DFT results

Task: estimate the HSE result for neutral antisite niobium on the tungsten sublattice (NbW) (next to 2 Nb and 6 W) in monoclinic NbW₅Mo₂ (space group C2/m) (cell size N_atoms = 24).
Answer: density of states within about 0.4 eV of the Fermi level 0.340 states/eV per atom